Compound, System, Method, Specific surface energy [J m⁻²]
wolframite-type WZnO4 (001) surface, 9.9 Å film, PET-OMat-S (machine-learned potential), 1.04